Calculated properties

With r2SCAN+rVV10, we obtain for In5CuSe8 (C2, monoclinic) an electron eff. mass (19° off the (100) normal) of 0.11 m0, an electron effective mass along a direction 19° from [001] of 0.12 m0 and an electron effective mass along [010] of 0.15 m0.
With DFT (r2SCAN), we obtain for FeN (Pmmn, orthorhombic) an electron m* (∥ c) of 2.1 m0, an electron effective mass along [010] of 3.0 m0 and a me* along a of 3.8 m0.
Calculations on CrS2 (R3m, rhombohedral) with r2SCAN+rVV10 yield an effective mass of electrons in the (001) plane of 3.1 m0 and an electron m* (∥ c) of 8.4 m0.
With DFT (r2SCAN), we obtain for BaInBF6 (P1, triclinic) an electron effective mass at 23° from the normal to the ac plane of 0.75 m0, an electron effective mass along a direction 18° from [100] of 0.84 m0 and an effective electron mass at 9° to the [1−1−1] direction of 1.2 m0.